{"formula": "Ge(111), with one H on each top Ge atom", "case": "etch step (*Ge)GeHCl2 + HF(g) + H2O(g) → *GeH + GeHCl2F(g) + H2O(g) (HF breaking the last Ge-Ge back bond, with H2O as the proton's relay), 1.25 nm² cell", "xc": "RPBE//r2SCAN+rVV10", "remark": "not checked against measurements", "co-adsorption energy of both molecules before reaction (negative if bound) [eV]": -0.38, "reaction energy (from the separated reactants to the separated products) [eV]": -0.19, "reaction energy (from the separated reactants to the adsorbed products, before desorption) [eV]": 0.03, "desorption energy of both gaseous products [eV]": -0.22}
{"formula": "AlAs (F-43m) with O on 3.12% of the As sites (6.8×10²⁰ cm⁻³)", "case": "periodic array of neutral dopants, at the undoped r2SCAN lattice, site symmetry 3m, no spin-orbit coupling", "xc": "LAK on r2SCAN geometries", "remark": "not checked against measurements", "share of the conduction band edge on O [%]": 0.4, "spin splitting of the conduction band edge (minority minus majority) [eV]": 0.040}
{"formula": "SiO₂/Si(110) interface", "case": "Si atom (bonded to 1 O at 1.61 Å and 3 Si at 2.33 Å; bonded to the added O; 6.4 Å into the Si from the interface) at interstitial O (charge 0; 7.9 Å into the Si from the interface) in a stack", "xc": "PBEsol ΔSCF on HSE06 geometries", "remark": "atoms' shifts narrowly missed their lab check; one small model of the interface; the frozen core made Si's shifts 12% too large in test molecules", "core-level Si 2p binding-energy shift (relative to the mean line inside the Si without the defect) [eV]": 0.53, "initial-state part of the Si 2p shift (relative to the mean line inside the Si without the defect) [eV]": 0.22, "final-state (screening) part of the Si 2p shift (relative to the mean line inside the Si without the defect) [eV]": 0.31}
{"formula": "F-covered AlN(0001) (3 F per 4 topmost Al)", "case": "C atom (bonded to 2 H, C and S) of intact adsorbed EtSH, coverage 1.00 per nm²", "xc": "r2SCAN ΔSCF on r2SCAN+rVV10 geometries", "remark": "not checked against measurements; the slab has an unscreened polarization field; a bond of the surface opens", "core-level C 1s binding-energy shift (relative to C bonded to 2 H, C and S in gaseous EtSH) [eV]": 0.31, "initial-state part of the C 1s shift (relative to C bonded to 2 H, C and S in gaseous EtSH) [eV]": 1.63, "final-state (screening) part of the C 1s shift (relative to C bonded to 2 H, C and S in gaseous EtSH) [eV]": -1.32}
{"formula": "Ir", "sg": "Fm-3m", "case": "randomly placed Ga atoms on Ir sites, 12.0 per 100 lattice sites", "xc": "GGA-PBEsol", "density of states at the Fermi level [states/(eV atom)]": 0.86}
{"formula": "ring opening of adsorbed cyclo[C(CH₃)(NCH₃)N(CH₃)SiH] to SiHC(CH₃)(NCH₃)₂* on Co(0001)", "xc": "harmonic transition-state theory on rev-vdW-DF2", "remark": "this method missed its lab check on barriers; the barrier may be far too high, as the path may not begin at the reactant's lowest pose; only an estimate, as no saddle converged", "log10 of the forward rate constant in s⁻¹ (200 °C)": -14.3, "log10 of the forward rate constant in s⁻¹ (300 °C)": -9.5, "log10 of the forward rate constant in s⁻¹ (400 °C)": -6.1, "log10 of the backward rate constant in s⁻¹ (300 °C)": -0.8}
{"formula": "Cl interstitial in amorphous Ga-Zn-O (Ga:Zn = 2:1)", "case": "mean over sites", "xc": "HISS", "remark": "a learned potential made the glass; not checked against measurements; a lower hop is often missed; one hop doesn't show how mobile it is", "lowest single-hop barrier (charge -1, Cl moves to another place) [eV]": 1.39}
{"formula": "a Si dangling bond (backed by three Si) near the interface of HfO2 on Si(001)", "case": "0.6 Å into the Si from interface 1, the upper (001) face of Si against HfO2, total charge 0, reaction: Si• + HCl → Si-Cl + H", "xc": "HSE06 hybrid DFT", "remark": "one path at one site in one model; the bonds that change differ from those named; not checked against measurements", "reaction energy from separated reactants to separated products [eV]": 1.51}
{"formula": "α-AlF₃(01-12) with one extra AlF₃ formula unit", "case": "reaction Al(CF3COO)* + F* + CF3COOH(g) → Al(CF3COO)2* + HF(g) at the added Al atom (originally bonded to 5 F), 1.92 nm² cell", "xc": "rev-vdW-DF2//r2SCAN+rVV10", "remark": "not checked against measurements; a state may be metastable", "reaction energy of the ligand's uptake [eV]": -0.72}
{"formula": "bare cubic TaN(100), distorted", "case": "Al atom (bonded to 2 C and Cl, and to N of the surface) of intact adsorbed AlMe2Cl, coverage 0.65 per nm²", "xc": "PBEsol ΔSCF on r2SCAN+rVV10 geometries", "remark": "its lab check passed, but had no case like this; the thin slab distorts; the surface is metastable, as it has a lower form; the slab is probably too thin, so it may be 0.4 eV off; its calibration, in a metal, may not carry over", "core-level Al 2p3/2 binding energy (from the Fermi level, calibrated to one measured line) [eV]": 73.99}
{"formula": "titanium(III) nitride", "sg": "Fm-3m, #225", "case": "Hf_{Ti} center, rich limits set by the pure elements or spontaneous vacancies, ignoring other compounds", "xc": "RPBE on r2SCAN geometries", "remark": "not checked against measurements", "solution energy (Ti-rich, Hf from bulk Hf) [eV]": -0.64, "solution energy (N-rich, Hf from bulk Hf) [eV]": -2.40}
{"formula": "ZrSiO4", "sg": "I41/amd", "case": "F on O's site next to N on O's site, charge -1, spin 1/2, about Cs symmetry, nucleus: O with 1 Si at 1.63 Å and 2 Zr at 2.18 to 2.32 Å, 2.32 Å from the atom with the most spin", "xc": "r2SCAN on HSE06 geometries", "remark": "this charge is never the stable one; in a test radical the isotropic part was over 25% off the all-electron value", "isotropic ¹⁷O hyperfine coupling a [MHz]": 0.42, "axial ¹⁷O hyperfine coupling b (A∥ = a + 2b) [MHz]": -0.56}
{"formula": "RuSi", "sg": "Pm-3m", "case": "Ir migration by the vacancy mechanism, on Si's site, paired with a vacancy of Si", "xc": "RPBE on r2SCAN geometries", "remark": "the same calculation in r2SCAN missed its lab check; an upper bound", "activation energy of diffusion at a fixed vacancy concentration [eV]": 1.52}
{"formula": "reaction Al(CH3CH(CH2)CH3)3Cl* + Cu* → Al(CH3CH(CH2)CH3)2Cl* + Cu(CH3CH(CH2)CH3)* on Al/Cu-terminated θ-CuAl2(101)", "xc": "r2SCAN+rVV10//rev-vdW-DF2", "remark": "the same calculation in rev-vdW-DF2 missed its lab check; only an estimate, as no saddle converged", "activation barrier from the separately adsorbed reactants [eV]": 0.54}
{"formula": "SiH₃SiH₂ on silicon-terminated CoSi₂(111) with a pre-existing 1,4-diisopropyl-1,4-diazabutadiene (iPr-DAD) coverage of 0.7 per nm²", "case": "1.49 nm² cell, iPr-dad: 1,4-diisopropyl-1,4-diazabutadiene", "xc": "optB88-vdW//rev-vdW-DF2", "remark": "the same calculation in rev-vdW-DF2 missed its lab check on clean surfaces; a bond is so stretched that an adsorbate may be little more than its pieces; the clean surface was searched harder than the layer; the clean surface's cell may differ in width", "change in adsorption energy from the clean surface (positive if weaker) [eV]": 0.02}
{"formula": "CuAu-I ordered InGaAs2", "sg": "P-4m2", "case": "interstitial H next to interstitial H, In and Ga in alternate (001) planes (the real alloy is mostly random), charge 0, Cs symmetry, local vibrational mode: the 4th highest of 4, mainly a rattling of the whole H2 molecule", "xc": "r2SCAN meta-GGA", "share of the mode's kinetic energy (on the other of the defect's two H)": 0.49, "share of the mode's kinetic energy (on one of the defect's two H)": 0.49, "angle of the motion from the c axis (for the other of the defect's two H) [degrees]": 20}